| Compound | Space group | Case | Functional | Ionization potential [eV] |
|---|---|---|---|---|
| Ba5Sb2O2 | P4/mmm | (102) surface | r²SCAN | 1.90 |